Simulation summary

* Li2O (lithia) (space group Pnma), (001) in-plane biaxial strain of +1.2%: r2SCAN+D3(BJ)-ATM strain energy per atom 1.315 meV atom⁻¹, half-trace of the in-plane stress tensor (compression negative) 2.312 GPa